Compound & Space group & experiment & Theory & Result \\
\hline
tetragonal CeAuBi$_2$ & P4/nmm, #129 & - & r2SCAN+rVV10 & elastic shear modulus 26.8 GPa; Young's modulus E 70.7 GPa; Poisson's ratio (μ) 0.32; mass density 11.7 g/cm³; B 64.8 GPa; Ranganathan–Ostoja-Starzewski anisotropy index 0.58 \\
tetragonal Ba$_2$Mg$_4$In$_3$Sn & P$\bar{4}$m2, #115 & - & DFT-r2SCAN & color coordinate L* 76; CIELAB a* (+ red, − green) 0.00; b* -4; C* (CIELAB color) 4 \\
Gd2Ir2Cu & Immm & - & DFT-r2SCAN & unsigned quadrupole coupling constant (QCC) of Cu 34.3 MHz; highest ν$_{NQR}$(Cu) 17.3 MHz \\
orthorhombic Mn$_2$Pd$_5$Ge & Pbam, #55 & - & DFT-r2SCAN & maximum ρλ over the transport axes 36.3 ×10⁻¹⁶ Ω m² \\
tetragonal Tl$_4$Zn$_3$F$_{10}$ & I4/mmm, #139 & - & DFT-r2SCAN & F 2p electron count per atom (filled states) 5.7; normalized first moment of the occupied F 2p projected density of states about the VBM -3.05 eV \\
3R-WS2 & R3m & WS2 (P63/mmc): bulk modulus = 61 GPa & r2SCAN+rVV10 & compression modulus 60 GPa \\
tetragonal Zr$_6$CoRh & I4/mmm, #139 & - & DFT-r2SCAN & magnetic moment on the cobalt atom 1.59 μ_B; magnetic moment on the rhodium atom 0.17 μ_B \\
tetragonal Y$_5$ZnGa$_2$ & I4/mcm, #140 & - & DFT-r2SCAN & σ$_{abs}$/V for a small spherical nanoparticle in water at λ = 400–700 nm 29 μm²/μm³; σ$_{abs}$/V for a small spherical nanoparticle in water at λ = 700–1350 nm 5.2 μm²/μm³ \\
monoclinic RbPuGeSe$_3$ & P2$_1$/m, #11 & - & DFT-HSE06 & computed smallest direct band-gap energy E$_g$,dir 1.29 eV \\
orthorhombic Mg$_3$GaSn$_2$ & Cmmm, #65 & - & DFT-r2SCAN & intensity reflection coefficient at 450 nm 80 %; intensity reflection coefficient at 550 nm 77 %; intensity reflection coefficient at 633 nm 74 %; intensity reflection coefficient at 650 nm 73 % \\
hexagonal SrHgPb & P6$_3$mc, #186 & - & DFT-r2SCAN & elastic shear modulus 22.7 GPa; Young's modulus E 56.8 GPa; Poisson's ratio (μ) 0.25; mass density 8.99 g/cm³; B 36.3 GPa; Ranganathan–Ostoja-Starzewski anisotropy index 0.46 \\
trigonal NaAcBe$_2$H$_8$ & P$\bar{3}$, #147 & - & DFT-r2SCAN & hole effective mass in the ab plane 1.4 m₀; hole effective mass along the c axis 8.4 m₀ \\